DFT results

With HSE, we obtain for ZnCdGeSe<sub>4</sub> [I-4] (uniaxially strained by +2.4% along [100], zero transverse strain) a theoretical band gap of 1.8 eV. Calculations on NbHfSiN [R3m] with HSE yield a theoretical band gap of 0.0 eV. With PBEsol+DMFT, we obtain for NbSi<sub>2</sub> [Cmcm] a highest long-lived on-site d-electron moment in the paramagnetic (PM) phase of 0.054 Bohr magnetons, a maximum short-time (τ = 0) d-shell moment of 1.706 Bohr magnetons and a quasiparticle mass enhancement of 1.061. Calculations on Ga<sub>2</sub>Te<sub>2</sub>BrI [Cm] with DFT-LDA yield an E<sub>f</sub> of -0.6 eV per atom.